{"formula": "m-ZrO2 (001) slab in vacuum (P21/c, 6 cation layers)", "case": "after adsorption of 3 H2O per 27 Å² on each of the two surfaces", "xc": "r2SCAN+rVV10", "remark": "the same calculation in HSE06 missed its lab check; some molecules are loosely bound and turn easily; sensitive to the arrangement of H; the k-mesh can miss a band edge", "ionization energy from the bulk VBM at the surface with the higher vacuum level [eV]": 7.09, "depth of the bulk valence band maximum below the lower of the two surface vacuum levels [eV]": 6.13}
{"formula": "gas-phase reaction Ru(tmm)(CO)2 + Si(CH3)(OSiH3)3 → Ru(Si(OSiH3)3)(CH3)(tmm)(CO)2", "case": "second reactant: a molecular model of a methyl; surface modeled: a low-k organosilicate; tmm: trimethylenemethane", "xc": "ωB97M-V//ωB97X-D3(BJ)", "ratio of the Eckart tunneling-corrected to the uncorrected rate constant for the highest TS at 100 °C": 1, "ratio of the Eckart tunneling-corrected to the uncorrected rate constant for the highest TS at 200 °C": 1, "ratio of the Eckart tunneling-corrected to the uncorrected rate constant for the highest TS at 300 °C": 1, "ratio of the Eckart tunneling-corrected to the uncorrected rate constant for the highest TS at 400 °C": 1}
{"formula": "scission of surface-bound Ru(CH3)(CO)2 into surface-bound Ru(CO)2 and CH3 on Ru(0001)", "xc": "optB88-vdW//rev-vdW-DF2", "remark": "this method puts whole depositions too far uphill", "reaction energy E_rxn, non-interacting separate adsorbates [eV]": -0.28}
{"formula": "gaseous SrI2", "case": "name: strontium diiodide", "xc": "r2SCAN-D4//ωB97X-D3(BJ)", "remark": "not checked against measurements", "vertical ionization potential [eV]": 8.38, "IP_ad (cation rearranges during geometry optimization) [eV]": 8.02, "adiabatic EA [eV]": 1.30}
{"formula": "gaseous NbF3", "case": "10 Pa in N2 diluent (100 Pa)", "xc": "unimolecular rate theory on r2SCAN-D4//PBE0-D3(BJ)", "remark": "the same calculation in ωB97M-V missed its lab check on main-group rates; a ground state's spin is unsure", "log10 of an upper bound on the summed rates of all one-step unimolecular decomposition channels in s⁻¹ at 100 °C": -63.0, "log10 of an upper bound on the summed rates of all one-step unimolecular decomposition channels in s⁻¹ at 200 °C": -46.9, "log10 of an upper bound on the summed rates of all one-step unimolecular decomposition channels in s⁻¹ at 300 °C": -36.5, "log10 of an upper bound on the summed rates of all one-step unimolecular decomposition channels in s⁻¹ at 400 °C": -29.2}
{"formula": "amorphous SiO2 with 4.1 OH per nm²", "case": "reaction O-H* + Ru(PhEt)(Et-chd) → O-Ru(Et-chd)(PhEt·H)* (Ru(PhEt)(Et-chd) = (1-ethyl-1,4-cyclohexadiene)(ethylbenzene)ruthenium), 1.45 nm² cell", "xc": "ωB97M-V//r2SCAN+rVV10", "remark": "r2SCAN+rVV10 missed its lab check on barriers; a lower path may exist; an approximate top, which may be no true saddle; one patch of a glass that a learned potential made; the adsorbed and transition states count from slightly different forms of the surface; the slab has a lower form", "energy barrier with respect to the adsorbed state [eV]": 1.42}
{"formula": "wurtzite AlN(0001) sandwiched between short-circuited Ti(0001) electrodes", "case": "8 cation planes thick, hcp Ti strained to fit the film, single domain", "xc": "r2SCAN+rVV10", "remark": "not checked against measurements; the electrode is strained by up to 5.9%; an interface reacted", "ratio of the out-of-plane polarization in the middle of the film to that of the bulk [%]": 102}
{"formula": "amorphous Al2O3 with 7.2 F per nm²", "case": "Cl atom (bonded to Ti, and to Al of the surface; Cl-Ti 2.66 Å, Cl-surface Al 2.30 Å) of intact adsorbed TiCl4, coverage 0.90 per nm²", "xc": "PBEsol ΔSCF on r2SCAN+rVV10 geometries", "remark": "not checked against measurements; one small patch, and a learned potential made the glass; the surface is metastable, as it has a lower form; partly dissociated, with a bond stretched by over 18%; a bond of the surface opens", "Cl 2p3/2 core-level shift with respect to Ti-bound Cl in gaseous TiCl4 [eV]": -0.04}
{"formula": "Ta(NMe2)5 adsorbed on bare bixbyite In2O3(111)", "case": "coverage 0.56 per nm², intact", "xc": "r2SCAN+rVV10", "remark": "partly dissociated, with a bond stretched by over 18%", "shortest bond length between an N atom of the adsorbate and an In atom of the surface [Å]": 2.22, "shortest bond length between an Ta atom of the adsorbate and an O atom of the surface [Å]": 2.02, "largest Ta-N bond length change upon adsorption [Å]": 0.474, "largest C-N bond length change upon adsorption [Å]": 0.025}
{"formula": "diamond cubic Si", "sg": "Fd-3m", "case": "(Fe_i + H_i) complex, charge 0, spin 3/2, about Cs symmetry, nucleus: Si with 4 Si at 2.36 to 2.39 Å and 1 Fe at 2.88 Å, 2.88 Å from the atom with the most spin, mean of 2 alike", "xc": "DD-PBE0 on HSE06 geometries", "spin density integrated over the atom's Voronoi cell [electrons]": 0.004}
{"formula": "polar orthorhombic (Pca21) HfO2 with Al on 3.12% of the cation sites and V on 3.12% of the cation sites", "case": "σ = 0, single SQS configuration, Hf30AlVO64", "xc": "r2SCAN+rVV10", "effective coordination of O atoms": 3.3, "mean bond distance of O to its bonded neighbours [Å]": 2.103}
{"formula": "layer of adsorbed CH3CH(CH3)O on aluminum-terminated Al3Ti (110)", "case": "A = 1.4 nm²", "xc": "rev-vdW-DF2", "remark": "not checked against measurements", "integral formation energy per adsorbate at 0.7 nm⁻² coverage, vs. CH4(g), H2O(g) and H2(g) [eV]": 0.58, "integral formation energy per adsorbate at 1.4 nm⁻² coverage, vs. CH4(g), H2O(g) and H2(g) [eV]": 0.58, "integral formation energy per adsorbate at 2.9 nm⁻² coverage, vs. CH4(g), H2O(g) and H2(g) [eV]": 0.59, "integral formation energy per adsorbate at 3.6 nm⁻² coverage, vs. CH4(g), H2O(g) and H2(g) [eV]": 0.57, "integral formation energy per adsorbate at 4.3 nm⁻² coverage, vs. CH4(g), H2O(g) and H2(g) [eV]": 0.65, "integral formation energy per adsorbate at 5.0 nm⁻² coverage, vs. CH4(g), H2O(g) and H2(g) [eV]": 0.86}
{"formula": "Si3Ge (space group P-4m2) in which As replaces 1.56% of the Ge atoms (1.9×10²⁰ cm⁻³)", "case": "ordered alloy, neutral dopants in a periodic supercell, undoped r2SCAN lattice parameters, without SOC", "xc": "r2SCAN", "remark": "not checked against measurements", "height of the Fermi level above the conduction band bottom for rigid-band doping of the pure crystal to the same free-electron density [eV]": 0.226, "N(EF) of the undoped host with rigid bands filled to the same electron concentration [per eV per cm³]": 2.1e+21}
{"formula": "unsupported 6-cation-layer (001) slab cleaved from ferroelectric o-HfO2 (Pca21)", "case": "clean slab at -3% equibiaxial strain, polar axis along [001], surfaces named for the initial (as-cut) polarization direction", "xc": "r2SCAN+rVV10", "remark": "not checked against measurements; the film left that phase as it relaxed, and what it became depends on the search", "mean cation–O bond length for 2-coordinate O on the positively polarized surface [Å]": 2.00, "avg. Bader charge of O (CN = 2, +P surface) [e]": -1.27, "mean cation–O bond length for 3-coordinate O on the positively polarized surface [Å]": 2.05, "avg. Bader charge of O (CN = 3, +P surface) [e]": -1.29, "mean cation–O bond length for 4-coordinate O on the positively polarized surface [Å]": 2.21, "avg. Bader charge of O (CN = 4, +P surface) [e]": -1.33}
{"formula": "one Fe atom on free-standing monolayer 1H-MoTe2 with one Mo vacancy", "xc": "HSE06+rVV10 on r2SCAN+rVV10 geometries", "remark": "the same calculation in r2SCAN+rVV10 missed its lab check", "E_bind at the most favourable binding site, free-atom reference, positive when bound [eV]": 5.87, "ΔE at the most stable site, relative to an adatom on the defect-free sheet [eV]": -4.74}
{"formula": "gaseous Rh(CO)(PF3)", "case": "name: carbonyl(trifluorophosphine)rhodium", "xc": "r2SCAN-D4//ωB97X-D3(BJ)", "remark": "not checked against measurements", "vertical ionization potential [eV]": 8.25, "adiabatic ionisation energy [eV]": 7.69, "electron affinity at the fixed neutral geometry [eV]": 1.57, "adiabatic EA [eV]": 2.36, "vertical detachment energy of the anion [eV]": 2.92}